| Compound | System | Theory | Remark | Doping-induced valence band edge shift (aligned at the host cores) [eV] | Band-unfolding weight of the VBM state [%] | In contribution to the valence band maximum [%] | ΔE_C on doping (host-core aligned) [eV] | CBM spectral weight [%] | In contribution to the conduction band minimum [%] |
|---|---|---|---|---|---|---|---|---|---|
| heavily indium-doped germanium (Fd-3m, 3.12% of sites substituted, 1.4×10²¹ cm⁻³) | periodic array of neutral dopants, at the undoped r2SCAN lattice, no spin-orbit coupling, conduction band edge taken at L | TASK on r²SCAN geometries | not checked against measurements | 0.236 | 92 | 5.6 | 0.123 | 90 | 1.2 |